Simulation summary

compound	space group	system	functional	V/N [Å³ per atom]
orthorhombic MgLi₂Br₄	Cmmm	+0.8% strain applied along the [010] axis	r²SCAN	23.5
Cs2RuF6	P-3m1	-	CHGNet 0.3.0 (machine-learned potential)	19.5